DFT results

Pa2O5 (protactinium(V) oxide) (C2/c) / r2SCAN shifted to the HSE06 gap / real part of the refractive index for E ∥ c at 589 nm 1.98 / b-axis refractive index at 589 nm 2.04 / refractive index at 589 nm normal to the bc plane 2.10
Cs2UBr4F2 (C2/m) / r2SCAN+U shifted to the HSE06 gap / n (λ = 589 nm, E at 48° to c) 1.64 / refractive index n at 36° from [100] (λ = 589 nm) 1.74 / b-axis refractive index at 589 nm 1.75
NaLi6BiO6 (R-3m) / r2SCAN shifted to the HSE06 gap / n⊥c (λ = 589 nm) 1.89 / real part of the refractive index for E ∥ c at 589 nm 1.87
Tl3YPu2Se6 (C2/m) / r2SCAN+rVV10 shifted to the HSE06 gap / refractive index approximately perpendicular to (001) at a wavelength of 589 nm 2.83 / b-axis refractive index at 589 nm 3.00 / refractive index n at 9° from [100] (λ = 589 nm) 3.02
Co2MnV3(PO4)6 (P1) / r2SCAN+U shifted to the HSE06 gap / refractive index n at 53° from [100] (λ = 589 nm) 1.59 / refractive index n at 39° from [100] (λ = 589 nm) 1.75 / n (λ = 589 nm, E at 38° to c) 1.82
USnS4 (C2/m) / r2SCAN+rVV10 shifted to the HSE06 gap / refractive index at 589 nm normal to the bc plane 2.80 / real part of the refractive index for E ∥ c at 589 nm 3.94 / b-axis refractive index at 589 nm 3.92
B4C (boron carbide) (Cm) / r2SCAN shifted to the HSE06 gap / n (λ = 589 nm, E at 49° to c) 2.63 / b-axis refractive index at 589 nm 2.66 / refractive index n at 20° from [100] (λ = 589 nm) 2.69 [experiment: B4C (R-3m): refractive index 3.19 (at 18500 nm)]
Na2RaCl4 (Cmcm) / r2SCAN+rVV10 shifted to the HSE06 gap / refractive index for 589 nm light polarised parallel to the a-axis 1.71 / b-axis refractive index at 589 nm 1.69 / real part of the refractive index for E ∥ c at 589 nm 1.69
Th(HSO4)2(SO4) (P-1) / r2SCAN shifted to the HSE06 gap / index of refraction at 16° to the b-axis for a wavelength of 589 nm 1.62 / n (λ = 589 nm, E at 44° to c) 1.63 / refractive index n at 21° from [100] (λ = 589 nm) 1.65
Al(TeO3)F (P21/c) / r2SCAN shifted to the HSE06 gap / b-axis refractive index at 589 nm 1.86 / refractive index n at 47° from [100] (λ = 589 nm) 1.92 / n (λ = 589 nm, E at 31° to c) 1.98
Co2As2O7 (cobalt pyroarsenate) (Cm) / r2SCAN+U shifted to the HSE06 gap / refractive index n at 26° from [100] (λ = 589 nm) 1.89 / n (λ = 589 nm, E at 38° to c) 1.90 / b-axis refractive index at 589 nm 1.91
LiSrWF8 (I-4) / r2SCAN+U shifted to the HSE06 gap / n⊥c (λ = 589 nm) 1.56 / real part of the refractive index for E ∥ c at 589 nm 1.61
V3O5F (Pm) / r2SCAN+U shifted to the HSE06 gap / n(589 nm, E ⊥ ab) 1.66 / b-axis refractive index at 589 nm 2.60 / refractive index for 589 nm light polarised parallel to the a-axis 3.21
K2CeSi6O15 (C2/c) / r2SCAN shifted to the HSE06 gap / refractive index n at 17° from [100] (λ = 589 nm) 1.61 / n (λ = 589 nm, E at 59° to c) 1.62 / b-axis refractive index at 589 nm 1.64
C12H12N4 (P21/c) / r2SCAN+rVV10 shifted to the HSE06 gap / n (λ = 589 nm, E at 16° to c) 1.72 / b-axis refractive index at 589 nm 1.85 / refractive index n at 10° from [100] (λ = 589 nm) 1.93
CoC34O4 (R-3m) / r2SCAN+rVV10 shifted to the HSE06 gap / n⊥c (λ = 589 nm) 2.72 / real part of the refractive index for E ∥ c at 589 nm 2.77